Computed values

| Crystal | Case | Method | Remark | Segregation energy relative to a substitutional site in bulk Cu (negative = favorable segregation) [eV] |
|---|---|---|---|---|
| grain-boundary Sc in fcc Cu, S11 (113)[1-10] symmetric tilt boundary | on a Cu site at a distance of 1.2 Å from the grain boundary plane, 1 solute atom per 0.85 nm² of boundary | r2SCAN meta-GGA | this method missed its lab check | -0.21 |